1. H_i near the m-HfO2(001)/a-SiO2 interface, z = 0.5 Å into a-SiO2 (z = 0 at interface 2), nearest bonded atoms 1 O at q = +1 and 2 Hf at q = -1: HSE06 (remark: one site in one model; a metastable level; the H stays a proton, with its electrons on the stack's own atoms; this method missed its lab check) vertical level above valence band of monoclinic HfO2 (charge 0 to +1) 3.81 eV, relaxation energy after the vertical transition (charge 0 to +1) 1.19 eV, mass-weighted displacement ΔQ between the charge states (+1/0) 4.1 amu^½ Å